## WO3 glass, reaction W-O + H2S → W-SH + H-O of one molecule with one W-O bond, at one 1.7 Å bond picked for a low transition state, with the attacked W bonded to 4 O, and the leaving O to 1 W, with the molecule beside it, before it reacts
r²SCAN+rVV10 results
remark: a learned potential made the glass; other bonds change too; its cells are open ones, with large voids
W···O separation of the attacked centre and the leaving atom: 1.70 Å
distance between the attacked W and the S of the molecule: 3.50 Å
distance between the S of the molecule and the transferred H: 1.35 Å
O(leaving)–H(transferred) distance: 4.11 Å